First-principles data

formula  symmetry  case  theory  remark  result
(001) orthorhombic Rh1 Sb1 surface  Pnma  9.5 Å thin film  vdW-DF3-opt1  -  average DOS within approximately ±0.2 eV of the Fermi level 0.448 states/eV per atom
trigonal As1 B4 P3  P3m1  neutral phosphorus on the boron site (site 1 of 4), 32-atom simulation cell  GFN1-xTB (tight binding)  -  computed widest band gap in the vicinity of the Fermi level 0.388 eV; computed E_gap (HOMO-LUMO) 0.388 eV
MgCN2 (magnesium carbodiimide)  -  (11-20)-cut slab, ca. 8 Å thick, outermost magnesium exchanged for cadmium  HSE  -  computed direct band gap 3.928 eV
tetragonal Fe2 Ni3 Pt5  P4/mmm  -  r²SCAN  -  magnetization M 1.11 μB per atom
(110) monoclinic Ir3 Se2 Te4 surface  C2/m  15.4 Å thin film  GGA-PBEsol  -  WF 5.01 eV
tetragonal Co3 Sc2 Ta1  P4/mmm  -  HSE  doubtful: the cell isn't fully relaxed  magnetization M 0.35 μB per atom
LiCl (lithium chloride)  -  (110)-cut slab, ca. 12 Å thick, outermost lithium exchanged for silver  HSE  -  computed Eg 3.32 eV
Cu2ZnI4  I-42m  (101) surface, 15.9 Å film  r²SCAN  -  surface energy 0.12 J/m²
(010) monoclinic Co1 Cu7 surface  P2_1/m  5.0 Å thin film  GGA-PBEsol  doubtful: the result may have an error that comes from the set-up or the analysis  highest spin moment of any atom 1.721 Bohr magnetons
(10-10) hexagonal Al3 La3 Si2 Zn1 surface  P-62m  18.7 Å thin film  HSE  -  computed Eg 0.00 eV
monoclinic Bi1 In1 Sb2 Te6  Pm  -  SevenNet-0+D3(BJ) (machine-learned potential)  -  Hill-averaged shear modulus GH 11.28 GPa; Young's modulus (Voigt–Reuss–Hill average) 30.97 GPa; Hill-averaged Poisson ratio 0.373
tetragonal Mg1 Pd2 Y1  P4/mmm  tin replacing magnesium, 1/8 substitution  HSE  -  average DOS within approximately ±0.4 eV of the Fermi level 0.346 states/eV per atom